Calculated properties

We ran r2SCAN ΔSCF on r2SCAN+rVV10 geometries on a surface W atom (bonded to H and 10 W, and to As of the adsorbate; level with the adsorbate-free surface's top heavy atom; one of 3 alike) beside reacted AsH3 (split into As (on W) and 3 × H (on W)) on clean W(110) surface (surface coverage 0.88 nm⁻²) (remark: its lab check passed, but had no case like this; other products may be lower) and found that its W 4f7/2 binding energy (referenced to the Fermi level, calibrated to one measured line) is 31.31 eV, its W 4f7/2 core-level shift with respect to the substrate line is -0.08 eV, its initial-state part of BE(W 4f7/2) − BE(substrate W 4f7/2) is 0.03 eV and its W 4f7/2 XPS shift due to final-state effects, measured from the substrate's own peak is -0.11 eV.